Simulation summary

Formula  Space group  Theory  Remark  ω_max(Γ) [cm^-1]
AgCuIn₂Se₄  I4̄  r2SCAN+rVV10  without LO-TO splitting  216
holmium orthoferrite (HoFeO₃)  -  r2SCAN+U  without LO-TO splitting  654
Al₂SiSe  I4̄2d  r2SCAN  without LO-TO splitting  476
RuOF  P42/m  r2SCAN  without LO-TO splitting  759